First-principles data

Within rev-vdW-DF2, a single zinc atom in place of Ti in the top plane of the Si/Ti-terminated C54 TiSi2 (131) surface (axes a < b < c) is found to have a height of Zn above the clean surface's top atoms of -0.34 Å, a displacement of Zn from the lattice site of 0.30 Å, a distance from Zn to the nearest Si of 2.52 Å, a distance from Zn to the nearest Ti of 2.89 Å, a Bader charge of Zn of 0.06 e and a largest displacement of a host atom of 0.20 Å.

Within rev-vdW-DF2, Zn in place of one Zr atom 4.3 Å below the Si-terminated ZrSi2(021) surface (axes c < a < b) (remark: not fully relaxed) is found to have a height of Zn above the clean surface's top atoms of -4.09 Å, a displacement of Zn from the lattice site of 0.60 Å, a distance from Zn to the nearest Si of 2.44 Å, a Bader charge of Zn of 0.26 e and a largest displacement of a host atom of 0.20 Å.

a single substitutional Zn impurity in the surface plane of Ti(0001) was studied in rev-vdW-DF2 (remark: magnetic, but relaxed without spin), where its height of Zn above the clean surface's top atoms equals 0.12 Å, its displacement of Zn from the lattice site equals 0.12 Å, its distance from Zn to the nearest Ti equals 2.82 Å, its Bader charge of Zn equals -0.94 e and its largest displacement of a host atom equals 0.10 Å.

Within rev-vdW-DF2, Zn_Ta defect at a depth of 3.3 Å in N-terminated ε-TaN(10-11) is found to have a height of Zn above the clean surface's top atoms of -3.21 Å, a displacement of Zn from the lattice site of 0.14 Å, a distance from Zn to the nearest N of 2.03 Å, a distance from Zn to the nearest Ta of 2.84 Å, a Bader charge of Zn of 0.76 e and a largest displacement of a host atom of 0.14 Å.